## GeMo$_{2}$O$_{7}$ (P2$_{1}$/c)
r²SCAN+rVV10 results
volume: 10.7 Å³/atom

## Mg$_{2}$(SO$_{4}$)S (Pna2$_{1}$)
r²SCAN results
net moment: 0.00 μB/atom

## Ba$_{3}$Pb$_{4}$Ge$_{2}$ (P$\bar{3}$m1)
r²SCAN results
density: 7.33 g/cm³
cohesive energy: 3.39 eV/atom
states at Fermi level: 0.03 per eV per atom

## LaGaWO6 (P21/c)
r²SCAN results
volume: 12.3 Å³/atom

## Zr$_{2}$IrPd$_{5}$ (P4/mmm)
r²SCAN results
energy given off on taking up N2: 1.99 eV per molecule
mass that the first step takes up as N2: 1.0 %

## NaAuNb$_{4}$Br$_{4}$F$_{24}$ (P$\bar{1}$)
rev-vdW-DF2 results
density: 3.75 g/cm³
energy above competing phases: 24 meV/atom

## hexagonal Y$_{2}$O$_{3}$ (P$\bar{3}$m1)
r²SCAN results
density: 5.54 g/cm³
energy above competing phases: 55 meV/atom
cohesive energy: 7.17 eV/atom
observed: Y2O3 (Ia-3): cohesive energy = 7.257 eV per atom (heats of formation); Y2O3 (cubic, Ia-3): density = 5.03 g/cm³ (X-ray density)

## CaCdSe$_{2}$ (P3m1)
r²SCAN results
volume: 27.7 Å³/atom